| Compound | Case | Method | r(Ta–F) of the scissile bond [Å] | Bond order (Mayer) of the Ta–F bond broken on going from reactants to products | r(H–N) of the scissile bond [Å] | Bond order (Mayer) of the H–N bond broken on going from reactants to products | Tantalum–nitrogen distance for the bond that the reaction forms [Å] | Ta-N Mayer bond order (bond formed by the reaction) |
|---|---|---|---|---|---|---|---|---|
| encounter complex in the gas-phase protolytic reaction of Ta(NH2)F4 with NH3 yielding Ta(NH2)2F3 and HF | spin multiplicity 1 | ωB97X-D3(BJ) | 1.91 | 0.97 | 1.02 | 0.97 | 2.37 | 0.37 |